{"formula": "Pca2₁ HfO2 with 3.12% Ba on cation sites, compensated by vacancies on 1.56% of O sites", "case": "on a (001) polar-phase template at +2% epitaxial strain, in its own energetically favored orientation, one Hf31BaO63 quasirandom configuration", "xc": "r²SCAN+rVV10", "effective coordination number of Ba": 6.8, "mean bond length of Ba [Å]": 2.604, "effective coordination number of Hf": 6.5, "mean bond length of Hf [Å]": 2.134, "effective coordination number of O": 3.3, "mean bond length of O [Å]": 2.135}
{"formula": "monoclinic (P21/c) Hf0.5Zr0.5O2 with Ba on 3.12% of the cation sites and compensating vacancies on 1.56% of the O sites", "case": "clamped to the polar phase's (111) plane at -1% biaxial strain, in its own lowest orientation, one quasi-random Zr16Hf15BaO63 cell", "xc": "r²SCAN+rVV10", "remark": "the monoclinic phase is strongly distorted", "effective coordination number of Ba": 6.3, "mean bond length of Ba [Å]": 2.563, "effective coordination number of Hf": 6.2, "mean bond length of Hf [Å]": 2.105, "effective coordination number of Zr": 6.3, "mean bond length of Zr [Å]": 2.131}
{"formula": "Pca2₁ ZrO2 with 3.12% Ba on cation sites, compensated by vacancies on 1.56% of O sites", "case": "(001) layer biaxially strained by -3%, one Zr31BaO63 quasirandom cell, no configurational averaging", "xc": "r²SCAN+rVV10", "effective coordination number of Ba": 6.9, "mean bond length of Ba [Å]": 2.581, "effective coordination number of Zr": 6.6, "mean bond length of Zr [Å]": 2.121, "effective coordination number of O": 3.3, "mean bond length of O [Å]": 2.119}
{"formula": "a (001) superlattice of perovskite SrTiO3 and BaZrO3", "case": "1 and 1 cation planes in turn, stress-free, space group Pc", "xc": "r²SCAN+rVV10", "remark": "not checked against measurements", "effective coordination number of Ba": 10.8, "largest displacement of Ba from its ideal site [Å]": 0.14, "mean bond length of Ti [Å]": 1.931, "shortest bond of Ti [Å]": 1.858, "effective coordination number of Ti": 4.9, "largest displacement of Ti from its ideal site [Å]": 0.21}
{"formula": "antipolar o-HfO2 (Pbca) with 6.25% Ba cation substitution compensated by 3.12% vacancies on the O sublattice", "case": "relaxed lattice parameters and positions (zero stress), one Hf30Ba2O62 SQS, no configurational averaging", "xc": "r²SCAN+rVV10", "effective coordination number of Ba": 7.1, "mean bond length of Ba [Å]": 2.623, "effective coordination number of Hf": 6.6, "mean bond length of Hf [Å]": 2.126, "effective coordination number of O": 3.3, "mean bond length of O [Å]": 2.126}